r2SCAN with HSE06 band edges gives a Fe interstitial (Fe$_\text{i}$) in ordered Ge$_{0.25}$Si$_{0.75}$ (P-4m2) (ordered alloy, at the chemical-potential limit that minimizes the defect formation energy, μ_Fe = -0.84 eV referenced to the element) (remark: a lower state may be missing; not checked against measurements) a formation energy at the VBM for charge state +1 of 2.19 eV, a formation energy at the VBM for charge state 0 of 2.52 eV and a midgap formation energy of 2.52 eV.
HSE gives a C interstitial (C$_\text{i}$) in α-trisilicon tetranitride (using elemental reference phases for the atomic chemical potentials) (remark: a lower state may be missing; not checked against measurements) a formation energy at the VBM for charge state -2 of 12.63 eV.
r2SCAN with HSE06 band edges gives La at the Sc position (La$_\text{Sc}$) in cubic scandium sesquioxide (Ia-3) (8a site, 6-fold coordinated by O, average neighbour distance 2.12 Å, at the chemical potentials giving the lowest formation energy, μ_La = -7.85 eV and μ_Sc = -8.01 eV referenced to the elements) (remark: not checked against measurements) a formation energy at the VBM for charge state +2 of 1.52 eV, a formation energy at the VBM for charge state 0 of 1.61 eV and a midgap formation energy of 1.61 eV.
r2SCAN+rVV10 with HSE06 band edges gives Li at the W position (Li$_\text{W}$) in 2H-tungsten(IV) sulfide (at the chemical-potential limit giving the lowest formation energy, Δμ(Li) = -2.27 eV, Δμ(W) = -2.74 eV (elemental references)) (remark: not checked against measurements) a formation energy at the VBM for charge state +1 of 3.65 eV, a formation energy at the VBM for charge state 0 of 3.55 eV, a formation energy at the VBM for charge state -1 of 3.87 eV, a formation energy at the VBM for charge state -2 of 4.88 eV and a midgap formation energy of 3.08 eV.